Calculated properties

r2SCAN with hybrid band edges predicts that amorphous TaYO4 on GaSb (remark: a learned potential made the glass; this method failed its lab check) has a conduction band discontinuity ΔE_c (positive if higher in the insulator) of 1.841 eV and a valence band discontinuity ΔE_v (positive if higher in the semiconductor) of 3.574 eV. r2SCAN with HSE06 band edges predicts that largely disordered LaTi on amorphous Al2O3 (remark: a learned potential made the glass; doubtful) has a Schottky barrier Φ_p of 4.97 eV. r2SCAN+rVV10 with HSE06 band edges gives P-3m1 HfSe2(0001) on Cmm2 V2MoO8(010) a valence band discontinuity ΔE_v (positive if higher in the film) of 1.78 eV and a conduction band discontinuity ΔE_c (positive if higher in the film) of 0.83 eV. r2SCAN+rVV10 predicts that an Au(111)/HfO2(001) (tetragonal zirconia structure) stack has an interfacial spacing d of 2.63 Å. r2SCAN+rVV10 with HSE06 band edges predicts that a film of orthorhombic TaVO5(010) on cubic ThO2(111) has a valence band discontinuity ΔE_v (positive if higher in the film) of -0.92 eV and a conduction band discontinuity ΔE_c (positive if higher in the film) of -3.45 eV. r2SCAN+rVV10 gives a cubic Rb2PtCl6(111)/rhombohedral Bi2Se3(0001) stack a work of separation per unit area of 0.22 J m-2, a closest atomic contact across the interface of 3.40 Å and an interface dipole Δ of -0.17 eV. r2SCAN+rVV10 predicts that P-3m1 Ta2C(0001) on I4/mmm TaNi2(001) has a work of separation per unit area of 5.38 J m-2, a closest atomic contact across the interface of 2.35 Å and a contact potential difference (CPD) of -0.18 eV. r2SCAN predicts that ZrSi2/Si(110), with interfacial Al has an interface energy of 1.21 J m-2. r2SCAN predicts that crystalline Ir3W on amorphous HfO2 (remark: a learned potential made the glass; this method failed its lab check) has an effective work function of 4.678 eV. a dielectric-dependent hybrid + SOC predicts that BaZr0.5Sn0.5O3/Sr0.5Pb0.5Zr0.75Hf0.25O3 on Sr0.5Pb0.5Zr0.75Hf0.25O3(001) has a valence band discontinuity ΔE_v (positive if higher in the first layer) of -1.266 eV, a theoretical band gap of the first layer of 6.646 eV and a theoretical band gap of the second layer of 4.338 eV. r2SCAN+rVV10 predicts that a Re(0001)/Si3N4(10−10) (β-silicon nitride structure) stack (remark: this method failed its lab check) has an interface separation energy of 2.53 J m-2, an effective work of adhesion min(W_sep, 2γ_metal) of 2.53 J m-2 and a contact angle θ of 102 degrees. r2SCAN+rVV10 predicts that a hexagonal Pt2Si3(0001)/orthorhombic Ru5Si3(010) stack has a work of separation per unit area of 3.44 J m-2, a closest atomic contact across the interface of 2.32 Å and a contact potential difference (CPD) of 0.05 eV.